HSE06 run on Pt7Ga2Sn in I4/mmm finished: density of states within about 0.2 eV of the Fermi level = 0.220 states/eV per atom
r2SCAN+rVV10 run on Sr2Pt4Ga3Sb in P-4m2, Sb_Ga^{×} defect (5-fold site), 30-atom host supercell finished: density of states within about 0.4 eV of the Fermi level = 0.391 states/eV per atom
HSE06 run on Sc3Au2Cu (110) surface in P4/mmm, 7.0 Å thin film finished: work function = 3.59 eV
PBEsol run on In3Ga2P5 (100) surface in C2, 18.0 Å thin film finished: electron affinity = 3.56 eV
HSE06 run on BaSr4InAl5 in P-6m2, Ga_Al defect (3-fold site), on 1 of 20 sublattice sites finished: density of states within about 0.4 eV of the Fermi level = 0.501 states/eV per atom
LDA run on B6PAs3Sb2 in P3m1, V_P^{×} defect, 48 atoms per supercell, pure elements as reference (remark: doubtful: it includes the strain energy of another functional's geometry) finished: defect formation energy = 4.02 eV
HSE06 run on Ag2Te2Se in P-1 finished: density of states within about 0.4 eV of the Fermi level = 0.438 states/eV per atom
HSE06 run on LiAlTe2 in I-42d, (110) surface, 11.2 Å film finished: theoretical band gap = 2.89 eV
HSE03 run on AlVO4 in Cmcm finished: theoretical smallest direct gap = 4.543 eV
HSE06 run on cubic antiperovskite Ca3GeO in Pm-3m, Ba_Ca defect, on 1 of 21 sublattice sites (remark: doubtful: it includes the strain energy of another functional's geometry) finished: substitution energy = 0.96 eV
r2SCAN run on Mg4IrZn in I4/m, Rh substituting for Ir, 1 in 10 finished: density of states within about 0.4 eV of the Fermi level = 0.405 states/eV per atom
optB88-vdW run on 2H-TaSe2, Zr_Ta defect, on 1 of 8 sublattice sites (remark: doubtful: it includes the strain energy of another functional's geometry) finished: substitution energy = -1.05 eV
EAM (force field) run on TiFe2Al (110) surface in Fm-3m, 6.1 Å thin film finished: surface energy = 1.51 J/m2
PBEsol run on CaLa2Te3, (10-10) film, approximately 12 Å thick, {211} in cubic notation finished: lattice constant a = 4.487 Å, lattice constant b = 11.06 Å, mean distance to the nearest neighbour = 3.077 Å, height between the outermost atoms = 10.17 Å
HSE06 run on Cu4ZrS4 (001) surface in I-42m, 16.0 Å thin film finished: surface energy = 0.19 J/m2
PBEsol run on RbGeO6I in P312 finished: volume = 15.7 Å³/atom
HSE06 run on Hf2MoPd in Fm-3m finished: density of states within about 0.4 eV of the Fermi level = 0.353 states/eV per atom
r2SCAN+D3(BJ) run on Hf3TiS8 in R-3m, Nb_Hf defect, on 1 of 12 sublattice sites (remark: doubtful) finished: substitution energy = 2.20 eV
sX-LDA run on Sn2SSe3 in Pmn21, V_Sn^{×} defect (next to 2 S and 4 Se), 24-atom host supercell finished: theoretical widest gap near the Fermi level = 0.566 eV, theoretical gap between filled and empty levels = 0.566 eV
r2SCAN+rVV10 run on CsScS2 in R3m, P_S defect (site 2 of 2), on 1 of 14 sublattice sites finished: substitution energy = 3.45 eV
PBEsol run on Au3Ag7Zn in P3, Li_Au defect, on 1 of 9 sublattice sites finished: substitution energy = -0.54 eV
PBEsol run on U2PN2 (10-11) surface in P-3m1, 5.8 Å thin film (remark: doubtful: the average over energy may be far from the value at the Fermi level itself, and can even change the other way) finished: density of states within about 0.2 eV of the Fermi level = 1.700 states/eV per atom
r2SCAN-L run on TiPtAg in P2/m finished: density of states within about 0.4 eV of the Fermi level = 0.884 states/eV per atom, spin polarisation near the Fermi level = 26.70 %, largest spin moment on one atom = 0.753 μB
PBEsol run on TiSnS3Se, V_Ti^{×} defect in a sheet, 36-atom host supercell (remark: doubtful) finished: work function = 5.73 eV
r2SCAN run on CsBH4 in F-43m, (001) surface, 14.4 Å film finished: ionization energy = 6.70 eV
HSE06 run on Ca2PdCuP2 in P-6m2, V_Ca^{×} defect, 24 atoms per supercell, pure elements as reference (remark: doubtful: it includes the strain energy of another functional's geometry) finished: defect formation energy = 4.44 eV
HSE06 run on Zr5C3Sn2 in C2/m, B_C defect (site 2 of 2), on 1 of 9 sublattice sites (remark: doubtful: it includes the strain energy of another functional's geometry) finished: substitution energy = 0.83 eV
LDA run on BaRh2In (10-10) surface in R-3m, 4.0 Å thin film finished: surface energy = 1.26 J/m2
HSE06 run on Pd3AuP8 in R-3, B_i^{×} defect, 24 atoms per supercell, pure elements as reference (remark: doubtful: it includes the strain energy of another functional's geometry) finished: defect formation energy = 2.44 eV
PET-MAD-S 1.6 (machine-learned potential) run on ScInSb6Se8Te4, sheet finished: energy of mixing from ScSb3Se4Te2 and InSb3Se4Te2 as such sheets = 2.380 meV/atom
vdW-DF-C09 run on Pt2Cu3 in P42/m finished: density of states within about 0.2 eV of the Fermi level = 0.559 states/eV per atom
r2SCAN run on WRhPtNi in I-4m2 finished: energy of formation = -0.25 eV/atom